DFT results

Formula & Space group & Case & Functional & Remark & Work function [eV] \\
\hline
tetragonal In$_{4}$SnTe$_{5}$ & I4/mmm & (001) face, slab thickness = 15.5 Å & r2SCAN+SOC & doubtful & 4.48 \\
rhombohedral AuCu$_{2}$Sn$_{3}$ & R$\bar{3}$ & (11$\bar{2}$0) face, slab thickness = 10.9 Å & r²SCAN & - & 4.42 \\
orthorhombic Ba$_{5}$Ca & Amm2 & (010) face, slab thickness = 6.4 Å & PBEsol & - & 2.45 \\
hexagonal Mn$_{2}$Te$_{3}$ & P6$_{3}$/mcm & (10$\bar{1}$1) face, slab thickness = 8.1 Å & r²SCAN & - & 4.62 \\
tetragonal Y$_{5}$SiSe$_{4}$ & I4/m & (100) face, slab thickness = 18.1 Å & MS1 & - & 2.46 \\
Ta$_{2}$Co$_{3}$Sn & - & slab model of the (10$\bar{1}$0) surface, thickness ≈ 13 Å, indices referred to the ordered cell, Fe substituted for the outermost Co & r²SCAN & doubtful & 4.25 \\
Sc5PtAu4 & P4/mmm & (110) surface, 7.1 Å film & r²SCAN & - & 3.60 \\
orthorhombic Sr$_{5}$Ca & Pmmn & (010) face, slab thickness = 18.7 Å & HSE06 & - & 2.60 \\
cubic RuRhAlSi & F$\bar{4}$3m & (110) face, slab thickness = 6.2 Å & r2SCAN+D3(BJ) & - & 4.84 \\
tetragonal Rh$_{2}$Pt$_{3}$ & I4/mmm & (110) face, slab thickness = 5.8 Å & r²SCAN & - & 5.44 \\
tetragonal Nb$_{4}$W$_{5}$ & I4/mmm & (100) face, slab thickness = 4.8 Å & HSE06 & - & 3.77 \\
NbWMo & - & slab model of the (110) surface, ~8 Å thick ({10-10} of the parent hexagonal lattice), outermost W replaced by Al & MS-PBEl & - & 3.85 \\